First-principles data

When Sr3CuO2(O2)2 (P21/c, #14) is calculated with r²SCAN+U+rVV10, the volume is 14.6 Å³ per atom.

We ran r²SCAN on La2Pd (C2/m, #12) and found that its volume is 30.4 Å³ per atom.